We ran DFT (PBEsol) on rhombohedral In4BNAs4 (space group R3m, #160) and found that its average volume per atom is 22.4 Å3/atom. We ran r2SCAN+D3(BJ) on tetragonal XeCl2 (space group I4/mmm, #139) and found that its E_form is -0.08 eV per atom. When orthorhombic CIN (space group Pmmn, #59) is calculated with r2SCAN+D3(BJ), the E_form is 0.43 eV per atom. As measured, CIN (R3m) has a formation enthalpy of 166.2 kJ/mol (298 K). When trigonal Ca3Mg2Cu2P4 (space group P-3m1, #164) is calculated with G0W0+BSE, the median energy of optical transitions is 3.829 eV.